DFT results

formula	symmetry	functional	bulk modulus B [GPa]
ordered In₀.₅Ga₀.₅AlBSb₃	Cm	GGA-PBEsol	59